## C-type AlP3O9 in Cc
hybrid DFT (HSE06) results
theoretical band gap Eg: 7.99 eV

## ScHfAsP in P4/nmm
r2SCAN+rVV10 results
formation energy from the elements: -1.49 eV atom⁻¹